Simulation summary

Crystal & Case & Theory & Remark & Result \\
\hline
fully strained Si₀.₅Ge₀.₅ on Si(001) & Ge vacancy (charge -2; 2.1 Å into the Si0.5Ge0.5 from the interface; nearest its centre are Si at 1.1 Å, Si at 2.1 Å and Ge at 2.1 Å) in a stack & PBEsol on HSE06 geometries & atoms' shifts narrowly missed their lab check; one small model of the interface & initial-state Si 2p binding-energy shift caused by the defect (one atom 1.1 Å from the defect's centre) 0.40 eV; initial-state Si 2p binding-energy shift caused by the defect (one atom 2.1 Å from the defect's centre) -0.41 eV; initial-state Ge 2p binding-energy shift caused by the defect (mean over 2 atoms 2.1 Å from the defect's centre) -0.67 eV; initial-state Si 2p binding-energy shift caused by the defect (one atom 3.5 Å from the defect's centre) -0.31 eV; initial-state Ge 2p binding-energy shift caused by the defect (mean over 2 atoms 3.5 Å from the defect's centre) -0.65 eV; initial-state Ge 2p binding-energy shift caused by the defect (one atom 3.6 Å from the defect's centre) -0.31 eV \\
SiO2 on the polar faces of 4H-SiC & Si vacancy with added 2 H (charge 0; 3.0 Å into the 4H-SiC from the interface at the Si face (0001) of 4H-SiC; nearest its centre are H at 0.9 Å, H at 0.9 Å and C at 1.9 Å) in a stack & PBEsol on HSE06 geometries & atoms' shifts narrowly missed their lab check; one small model of the interface & initial-state Si 2p binding-energy shift caused by the defect (mean over 2 atoms 3.1 Å from the defect's centre) -0.09 eV; initial-state Si 2p binding-energy shift caused by the defect (one atom 3.2 Å from the defect's centre, the lower in value of 2 sorts there) -0.13 eV; initial-state Si 2p binding-energy shift caused by the defect (one atom 3.2 Å from the defect's centre, the higher in value of 2 sorts there) -0.07 eV; initial-state Si 2p binding-energy shift caused by the defect (mean over 2 atoms 3.3 Å from the defect's centre) -0.10 eV; initial-state Si 2p binding-energy shift caused by the defect (mean over 2 atoms 3.4 Å from the defect's centre) -0.15 eV; initial-state C 1s binding-energy shift caused by the defect (one atom 3.4 Å from the defect's centre) 0.15 eV \\